Simulation summary

Compound	Space group	System	Theory	Remark	Result	measured
ZrCoSi	Pnma	-3% biaxial strain in the (100) plane	r2SCAN	-	unit-cell parameter a 6.601 Å; unit-cell edge length b 3.730 Å; lattice parameter c 6.861 Å; ρ_calc 7.007 g/cc; mean nearest-neighbor separation 2.401 Å; shortest Co–neighbor distance in the first coordination shell 2.274 Å	-
SrAsF	#63	-	PBEsol+D3(BJ)	doubtful: it includes the strain energy of another functional's geometry	formation energy per atom -2.37 eV atom⁻¹	-
bismuth(III) telluride	#43	+2% biaxial strain in the (100) plane	HSE06	-	calculated min. direct gap 0.898 eV	unstrained Bi2Te3 (R-3m): smallest direct gap 0.18 eV
CaCePd2As2	#51	-1.6% uniaxial strain along [001]	r2SCAN	-	density of states within about 0.4 eV of the Fermi energy 0.544 states/eV per atom; spin polarization near the Fermi level 41.62 %; max. atomic spin moment ms 0.749 μB	-